{"formula": "M-phase (P21/c) HfO₂ (-111) film with 6 layers of metal ions and vacuum on both sides", "case": "clean surfaces, 2 In substituting for Hf and 1 O vacancy per 44 Å² cell, dopants in the surface cation layer", "xc": "PBEsol on r2SCAN+rVV10 geometries", "remark": "the same calculation in r2SCAN+rVV10 missed its lab check", "segregation energy from the film's middle (negative if favorable) [eV per In]": -0.952}